In the lab, RhF5 (P21/c) shows a density of 3.95 g/cm³ (293 K). r2SCAN+rVV10 predicts that RhF₅ (C2/c, #15) has a shear modulus G of 17.7 GPa, a Young's modulus of elasticity of 43.5 GPa, a Poisson's ratio σ of 0.23, a ρ of 4.43 g/cm^3, a B of 22.8 GPa and a universal anisotropy factor AU of 2.1.

r2SCAN+rVV10 predicts that AgCuHgGeTe₄ (I-4, #82) has a shear modulus G of 17.4 GPa, a Young's modulus of elasticity of 46.9 GPa, a Poisson's ratio σ of 0.35, a ρ of 6.64 g/cm^3, a B of 50.4 GPa and a universal anisotropy factor AU of 0.98.

r2SCAN gives V₁₂ZnSn₃ (Pmmm, #47) a shear modulus G of 70.0 GPa, a Young's modulus of elasticity of 176 GPa, a Poisson's ratio σ of 0.25, a ρ of 6.96 g/cm^3, a B of 119 GPa and a universal anisotropy factor AU of 0.18.

r2SCAN+rVV10 gives C₁₈H₂₄N₆O₆S₂ (P-1, #2) a shear modulus G of 3.9 GPa, a Young's modulus of elasticity of 10.8 GPa, a Poisson's ratio σ of 0.40, a ρ of 1.50 g/cm^3, a B of 16.4 GPa and a universal anisotropy factor AU of 4.4.

Experiment gives Ti0.6Nb0.4 (alloy, Im-3m) a Young's modulus of 80 GPa. Experiment gives Ti0.6Nb0.4 (alloy, β (bcc), Im-3m) a bulk modulus of 126.6 GPa (single crystal, from single-crystal elastic constants). r2SCAN gives Ti3Nb2 (I4/mmm) a shear modulus G of 19.3 GPa, a Young's modulus of elasticity of 54.7 GPa, a Poisson's ratio σ of 0.42, a ρ of 6.16 g/cm^3, a B of 115 GPa and a universal anisotropy factor AU of 0.57.

r2SCAN gives MnRh2Al8 (Immm) a shear modulus G of 70.4 GPa, a Young's modulus of elasticity of 179 GPa, a Poisson's ratio σ of 0.27, a ρ of 4.88 g/cm^3, a B of 130 GPa and a universal anisotropy factor AU of 1.3.

r2SCAN+U gives CrUO₄ (Pbcn, #60) a shear modulus G of 73.6 GPa, a Young's modulus of elasticity of 196 GPa, a Poisson's ratio σ of 0.33, a ρ of 8.00 g/cm^3, a B of 194 GPa and a universal anisotropy factor AU of 0.32.

r2SCAN+U gives Mg₁₄TiVO₁₆ (Pmmm, #47) a shear modulus G of 129 GPa, a Young's modulus of elasticity of 307 GPa, a Poisson's ratio σ of 0.19, a ρ of 3.80 g/cm^3, a B of 168 GPa and a universal anisotropy factor AU of 0.04.

r2SCAN+rVV10 predicts that Y₄AsTe₃ (I4/mmm, #139) has a shear modulus G of 35.2 GPa, a Young's modulus of elasticity of 90.4 GPa, a Poisson's ratio σ of 0.28, a ρ of 6.05 g/cm^3, a B of 69.5 GPa and a universal anisotropy factor AU of 2.4.

r2SCAN gives Sc₄ZrAg₃ (P4/mmm, #123) a shear modulus G of 22.6 GPa, a Young's modulus of elasticity of 61.7 GPa, a Poisson's ratio σ of 0.36, a ρ of 5.91 g/cm^3, a B of 75.5 GPa and a universal anisotropy factor AU of 7.1.

r2SCAN predicts that Ti₃VIn₂ (P-3m1, #164) has a shear modulus G of 44.9 GPa, a Young's modulus of elasticity of 117 GPa, a Poisson's ratio σ of 0.30, a ρ of 6.53 g/cm^3, a B of 96.6 GPa and a universal anisotropy factor AU of 1.4.

r2SCAN+U predicts that Ni₂VO₃(PO₄) (Cm, #8) has a shear modulus G of 59.6 GPa, a Young's modulus of elasticity of 156 GPa, a Poisson's ratio σ of 0.31, a ρ of 4.24 g/cm^3, a B of 134 GPa and a universal anisotropy factor AU of 0.44.